Simulation summary

HSE06 predicts that C<sub>i</sub> in a-Hf<sub>33.33</sub>O<sub>66.67</sub> (averaged over sites) (remark: this method missed its lab check; a learned potential made the glass; only 1 of 6 sites gave a value) has an ε<sub>vert</sub>(+4→+3) − E<sub>VBM</sub> of 5.11 eV and a vertical transition level (+4 → +3), depth below the conduction band minimum of 0.65 eV.